First-principles data

Cs2Ho2HfS6 (C2/m, No. 12) by r2SCAN+rVV10 -> energy separation between the two highest valence bands 0.00 eV
ScFe2Ge2 (Pbcm, No. 57) by r²SCAN -> hole effective mass along the a axis 0.42 m0, hole mass parallel to the c-axis 1.0 m0, mh* (∥ b) 3.2 m0
BaYIn2 (P4/mmm, No. 123) by r²SCAN -> Bader partial charge averaged over Ba sites 1.11 e, Bader partial charge averaged over Y sites 1.47 e, Bader partial charge averaged over In sites -1.29 e
V3CrGa2C2 (P3m1) by r²SCAN -> slope of ln(magnetic moment) vs. ln(volume) 3.77, K 170 GPa
C25H32N2O7 (P1) by HSE06 -> theoretical Eg^dir 5.14 eV, bandgap calculated with spin–orbit coupling (SOC) 5.14 eV
C6H6N4S2 (P21/c) by r2SCAN+rVV10 -> pressure coefficient of the band gap dE_g/dP -69.8 meV/GPa, theoretical V(dE_g/dV) 1.30 eV, theoretical hydrostatic deformation potential of the lowest direct gap (dE/d ln V) 1.27 eV, K 18.6 GPa
YWN3 (Cmcm, No. 63) by r2SCAN shifted to the HSE06 gap -> theoretical excess of the optical onset over the energy gap 0.63 eV, photon energy at which the direct absorption coefficient reaches 10 μm⁻¹ 3.34 eV, direct absorption coefficient at 589 nm 0.00 per μm, ideal solar cell efficiency for a 0.5 μm thick absorber with direct absorption only 6.6 %
La2PtIn3 (P63/mmc, No. 194) by r²SCAN -> (ρλ)_max (worst transport axis) 31.2 ×10⁻¹⁶ Ω m²